Simulation summary

Formula  Symmetry  Case  Theory  Remark  Result
ScF3(100) at its fivefold site  -  ligand transfer F* + SiBr4 → Br* + SiFBr3, which hands Br to a top Sc atom (originally bonded to 5 F), 1.62 nm² cell  r2SCAN+rVV10  -  r(Br–Sc) for the newly formed bond, product 2.81 Å
monoclinic ZrO2  -  (Cl_O + Y_Zr) complex, charge -1, spin 1/2, on the O site with 3 Zr at a mean 2.09 Å, about C1 symmetry, nucleus: Zr with 7 O at 2.06 to 2.29 Å, 5.56 Å from the atom with the most spin  r2SCAN on HSE06 geometries  -  net spin within the atom's Voronoi cell 0.006 electrons
Si3H8(ads) → SiH3SiH2SiH2(ads) + H(ads) on TiSi2(111) (C54 phase, Si termination, I precoverage 5.9 nm⁻²)  -  1.36 nm² surface supercell  r2SCAN+rVV10//rev-vdW-DF2  not checked against measurements; it may split as it lands; the surface itself rearranges; an adsorbed state may be short-lived; the layer has a lower arrangement that the search missed  energy of reaction with all species adsorbed separately -0.36 eV
reaction Rh(CH2CHCHCH2)(Cp)* → Rh(CH2CHCCH2)(Cp)* + H* on Rh(111) precovered with 1.9 (Cp) per nm²  -  1.57 nm² surface supercell  r2SCAN+rVV10//rev-vdW-DF2  the same calculation in rev-vdW-DF2 missed its lab check on clean surfaces' barriers; an adsorbate's ring lies on the surface, and has nearly left its metal; an adsorbed state may be short-lived; DFT didn't follow the whole path; the slab's lower magnetic state isn't used  barrier height from the adsorbed reactant to the transition state 0.59 eV
Σ5 (310)[001] symmetric tilt grain boundary in fluorite CoSi2 with Ta at the Si site  -  number of solute atoms per unit GB area = 1.12 nm⁻²  PBEsol + Landauer transport  the same calculation in r2SCAN missed its lab check on pure metals' clean boundaries; a lower structure may exist; may not be converged  ΔγGB (specific resistance change from the clean GB) 0.12 fΩ m²; resistance–area product (RA) 2.35 fΩ m²; 1 − T̄ (T̄ = mean electron transmission probability) 65.5 %; Landauer G/A 0.2791 ×10¹⁵ S/m²
amorphous Ga-Zn-O with Ga:Zn = 1:1  -  O atom (bonded to 1 Ga and 3 Zn; 3.19 Å from the defect) at an O vacancy (charge +2; the missing O was bonded to 1 Ga and 3 Zn; nearest metals Ga at 2.1 Å, Zn at 2.7 Å, Zn at 2.8 Å, Zn at 2.9 Å and Ga at 3.2 Å)  LAK on r2SCAN geometries  such values missed their lab check; a learned potential made the glass; includes a lasting rearrangement of the glass  ¹⁷O C_Q 1.99 MHz
amorphous Ga2O3  -  Ga atom (bonded to 5 O; 2.89 Å from the defect) at interstitial H (charge +1; as a hydroxyl; nearest metals Ga at 2.5 Å, Ga at 2.5 Å, Ga at 2.8 Å, Ga at 2.9 Å and Ga at 3.2 Å)  HSE06 on r2SCAN geometries  such values missed their lab check; a learned potential made the glass; includes a lasting rearrangement of the glass  ⁷¹Ga quadrupolar coupling constant C_Q 17.2 MHz
wurtzite AlN  P63mc  Si on Al's site next to a vacancy of N, net spin 0 μB at charge 0 and 1 μB at charge -1  HISS  such values missed their lab check  E_rel (q = 0, from the q = -1 geometry) 0.88 eV; Huang–Rhys factor in charge state 0, starting from the geometry of charge state -1 17; ħΩ (charge 0, 0/-1 configuration coordinate) 45 meV; E_rel (q = -1, from the q = 0 geometry) 0.86 eV; Huang–Rhys factor in charge state -1, starting from the geometry of charge state 0 16; ħΩ (charge -1, 0/-1 configuration coordinate) 47 meV
3C-GaP  -  point defect B_i, charge state +1  r2SCAN + T-matrix  not checked against measurements; the defect's scattering is probably a little low; a charged defect's resonance can depend on the cell's size  ν_res, lowest resonant scattering frequency of phonons, sharp or broad, from phase shifts 1.7 THz
SiH2CH3 on NiSi(111) (Ni/Si termination) precovered by N,N′-diisopropylacetamidinate at 1.3 per nm²  -  1.54 nm² cell, iPr-amd: N,N'-diisopropylacetamidinate  r2SCAN+rVV10//rev-vdW-DF2  the same calculation in rev-vdW-DF2 missed its lab check on clean surfaces  formation energy (gas-phase references: CH4, SiH4, H2) -0.69 eV
gaseous GaMeI  -  name: iodo(methyl)gallium  binary-encounter-Bethe (BEB) theory on G0W0 levels//ωB97X-D3(BJ)  not checked against measurements  total electron ionization cross section at 8 eV 0.0248 Å²; total electron ionization cross section at 10 eV 0.427 Å²; total electron ionization cross section at 12 eV 1.75 Å²; total electron ionization cross section at 15 eV 3.72 Å²; total electron ionization cross section at 20 eV 6.70 Å²; total electron ionization cross section at 30 eV 10.2 Å²
amorphous InGaZnO_x (In/Ga/Zn molar ratio 3/2/1)  -  O atom (bonded to 2 Ga and 1 Zn; 2.97 Å from the defect) at interstitial H (charge -1; as H on metal; nearest metals Zn at 1.8 Å, In at 1.9 Å, Ga at 2.6 Å, Ga at 3.0 Å and In at 3.0 Å)  r²SCAN  such values missed their lab check; a learned potential made the glass; usually not the lowest form at this charge  ¹⁷O C_Q 5.64 MHz; EFG tensor asymmetry 0.39
HfO2(-111) (monoclinic, hydroxylated, 2.3 terminal OH nm⁻² + 2.3 bridging OH nm⁻²)  -  surface Hf atom (bonded to 6 O, and to F of the adsorbate; 1.5 Å below the adsorbate-free surface's top heavy atom) beside reacted SiMe3F (split into C3H9Si (on O) and F (on Hf)), coverage = 0.76/nm2  r2SCAN on r2SCAN+rVV10 geometries  other products may be lower  Hf Bader charge (ground state) 2.71 e; Bader charge of Hf with the core hole (hole charge included) 2.87 e
Co  P63/mmc  step along [-12-10] (that of faces tilted towards (0001)) on the (10-11) surface, unreconstructed, terrace ending in a close pair of planes, one layer high, from the vicinal (30-34) surface with terraces 14.5 Å wide, second lowest-energy edge termination in PBEsol, whose least coordinated atom is Co with 7 neighbours  LDA on rescaled PBEsol geometries  the same calculation in r2SCAN+rVV10 missed its lab check; depends on the convention for the terraces' area, here their perpendicular projection  step energy per repeat unit along the edge 312 meV; E_step per unit length 128.5 meV/Å
initially adsorbate-free GaAs(110) slab with Cl added at an areal density of 1.5 nm⁻²  -  recoil ejection of GaCl from the surface, individual trajectory after a 5.022 eV surface-normal kick toward the vacuum on GaCl as a whole, linked to the slab by 3 Ga–As bonds, its Ga located 1.79 Å below the uppermost atom, 1.35 nm² cell at 0 K  r2SCAN molecular dynamics  -  largest force drawing GaCl back toward the surface 2.37 eV/Å; Δz(GaCl) at peak force 1.19 Å; polar angle of the GaCl flight direction upon escape from the surface 61 deg; parallel kinetic energy E∥ of GaCl on clearing the surface 0.23 eV; E_kin (rot. + vib.) of the outgoing GaCl as it escapes the surface 0.13 eV; kinetic energy of the substrate when the GaCl group clears the surface 0.70 eV
Ga-doped m-Hf0.25Zr0.75O2 (P21/c), 12.5 cat% Ga, with 3.12% compensating O vacancies  -  fully relaxed, single Zr21Hf7Ga4O62 SQS  PBEsol  not checked against measurements  ⟨ε∞⟩ 5.06
the product complex of the gas-phase ligand exchange IrCl(CO)3 + AlI3 → IrI(CO)3 + AlClI2  -  singlet  PBE0-D3(BJ)//ωB97X-D3(BJ)  not checked against measurements  enthalpy at 298 K with respect to the infinitely separated reactants -129.9 kJ/mol
Hf0.5Zr0.5O2:Ti (Pca2₁, Ti on 12.5% of cation sites)  -  (001)-oriented film at -2% biaxial strain, single Hf14Zr14Ti4O64 special quasirandom structure  r²SCAN  not checked against measurements  tr(ε^S)/3 (static, relative) 25.9; film k value (static, out-of-plane, fixed strain) 28.5; ⟨ε∞⟩ 5.14; ε11^S (static, a = long axis) 22.6; εb at fixed strain (static) 26.8; κ along the polar axis c (static, fixed strain) 28.5
B1 N1  F-43m  point defect Fe_i, q = -1, 1 unpaired spin, defect density 1e20 cm⁻³, without phonon-carrier scattering  PBEsol (partly with r2SCAN force constants) + T-matrix and Boltzmann transport  the same calculation in r2SCAN missed its lab check on dopants that give free carriers; the defect's scattering is probably a little low; leaves out scattering by the defect's spin or reorientation; may not be converged in the phonon mesh; from a small supercell, whose images affect the defect strongly; sensitive to a small gap between the defect's levels  κph at T = 200 K 302 W/(m·K); κph at T = 400 K 197 W/(m·K); κph at T = 600 K 181 W/(m·K)
α-quartz SiO2(0001) with 9.7 OH per nm², all in geminal Si(OH)2 pairs  -  etch step (*O)2SiF2 + HF(g) + NH3(g) → (*O)SiF3 + *OH + NH3(g) (HF breaking the Si-O back bond, with NH3 as the proton's relay), surface unit cell of 1.44 nm²  r2SCAN+rVV10  the saddle covers only a later part of the step  ΔE_ZPE for the barrier measured from the adsorbed state 0.00 eV; ZPE correction to ETS (referenced to separated reactants) 0.16 eV
clausthalite (PbSe)  -  point defect H_Se  r2SCAN+rVV10  -  distance between H and its nearest neighbor Pb in the +1 charge state 2.23 Å; Δr(H) from the lattice site, q = +1 1.04 Å
an O vacancy near the interface of SiO2 on the polar faces of GaN  -  1.4 Å into the amorphous SiO2 from interface 2, the N face, (000-1), of GaN against SiO2  HISS  one site in one model; a metastable level in HSE06; the same calculation in HSE06 missed its lab check  trap energy ET − EV for the +1/0 transition, with respect to the GaN valence band 1.56 eV
non-polar orthorhombic HfO2 (space group Pbcn) doped with 6.25 cat.% Ba and charge-balanced by oxygen vacancies on 3.12% of oxygen sites  -  film constrained in plane to the (111) net of the polar phase, biaxially strained by +2%, own lowest-energy orientation, alloy modeled by one Hf30Ba2O62 SQS  PBEsol  not checked against measurements  minimum pseudocubic lattice parameter 5.049 Å; median of the three pseudocubic lattice parameters 5.237 Å; longest pseudocubic lattice parameter 5.452 Å
amorphous In2O3  -  In atom (bonded to 5 O; 2.94 Å from the defect) at interstitial H (charge -1; as a hydroxyl; nearest metals In at 2.6 Å, In at 2.7 Å, In at 2.7 Å, In at 2.9 Å and In at 2.9 Å)  r²SCAN  such values missed their lab check, which had only other elements; a learned potential made the glass; metals trap two of the electrons, and in HSE06 such forms are almost never as stable as charge +1; includes a lasting rearrangement of the glass  ¹¹⁵In nuclear quadrupole coupling constant (C_Q) -153 MHz; EFG tensor asymmetry 0.58
Hf0.5Zr0.5O2 on SiO2/Si(001)  -  O atom (bonded to 1 H at 0.97 Å, 1 Si at 1.69 Å and 1 Zr at 2.21 Å; bonded to the added H; 0.6 Å into the amorphous SiO2 from the SiO2/Hf0.5Zr0.5O2 interface nearest the channel's lower face) at interstitial H (charge +1; 1.2 Å into the amorphous SiO2 from the SiO2/Hf0.5Zr0.5O2 interface nearest the channel's lower face) in a stack  r2SCAN ΔSCF on HSE06 geometries  atoms' shifts narrowly missed their lab check; one small model of the interface; a final state kept from drawing electrons into an empty level  ΔEB(O 1s) relative to the same atom in the defect-free system 3.31 eV
MoHF5* → MoF5* + H* on Mo(110)  -  -  rev-vdW-DF2  the saddle is mainly another motion than the bond's breaking  Mo-H bond length in the transition state (breaking bond) 1.77 Å; change in forward activation energy on including zero-point energy 0.02 eV
dissociation of adsorbed N(CH3)2 into adsorbed CH3NCH2 and H on the C-covered, Si-terminated Mo3Si(110) surface (8.9 C nm⁻²)  -  1.35 nm² surface supercell  harmonic transition-state theory on RPBE//rev-vdW-DF2  the surface itself rearranges; the barrier may be too high, as the path starts above the reactants' lowest state; the layer rearranges into a higher form than its reference, and a lower one may exist; may include a further rebuilding of the surface  200 °C forward rate constant, log10(k/s⁻¹) -3.2; 300 °C forward rate constant, log10(k/s⁻¹) -0.5; 400 °C forward rate constant, log10(k/s⁻¹) 1.4; log10 of the reverse rate constant in s⁻¹ at 300 °C, per site at unit coverages 5.4
gaseous In(OH)3  -  -  ωB97X-D3(BJ)  -  electric dipole moment 0.01 D
bare (110)-oriented RuAl surface  -  ordered monolayer of the phosphonic acid C2H7O3P (R-PO(OH)2 → RPO3H* + ½ H2, R = ethyl), Γ = 3.19 molecules nm⁻², 2/cell  BEEF-vdW on rev-vdW-DF2 geometries  not checked against measurements; r2SCAN+rVV10's magnetism here may be an artefact  reaction energy per molecule relative to the uncoated surface and gas-phase molecules (negative = favorable) -1.67 eV; bare-surface work function Φ0 4.91 eV
H at the transition state for diffusion into the stepped Ru(10-15) surface  -  H coverage 9.9 nm⁻² (10 per cell), least strongly bound atom between its lowest-energy surface and subsurface (depth ≤ 2.15 Å) sites, others stay on the surface  rev-vdW-DF2  -  maximal host-lattice displacement u_max produced jointly by all H atoms in the cell 0.14 Å; E_strain of the host lattice (whole cell, due to all H atoms) 0.48 eV
amorphous In-Zn-O with In:Zn = 2:1  -  O atom (neighbours Zn at 1.92 Å (which has 4 O), In at 2.07 Å (5 O), In at 2.10 Å (6 O), In at 2.42 Å (6 O); 1.86 Å from the defect) at an O vacancy (charge +2; the missing O was bonded to 3 In and 1 Zn; nearest metals Zn at 1.9 Å, In at 2.3 Å, In at 2.6 Å, In at 2.7 Å and In at 3.2 Å), broadening width 1 eV, energies corrected to reproduce the experimental peak in ZnO  r2SCAN with half a core hole  not checked against measurements; a learned potential made the glass  O K-edge absorption cross section at the 1st of 3 peaks 1.28 Mb; σ_peak (O K-edge, 2nd of 3 peaks) 0.79 Mb; O K-edge XANES intensity at the top of peak 3 of 3 (as a cross section) 0.50 Mb
α-Al2O3(1-102) (hydroxylated, terminal OH 4.1/nm², bridging OH 4.1/nm²)  -  ordered monolayer of the silanetriol C12H28O3Si (O-H* + R-Si(OH)3 → O-Si(OH)2R* + H2O, R = dodecyl), Γ = 4.11 molecules nm⁻², 1/cell  rev-vdW-DF2  not checked against measurements; the silanes aren't cross-linked; protons moved, so the layer isn't quite the equation's product  reaction energy per molecule relative to the uncoated surface and gas-phase molecules (negative = favorable) -2.66 eV; energy change per unit area on reaction of the gas with the uncoated surface (negative if energy is released) -10.9 eV/nm²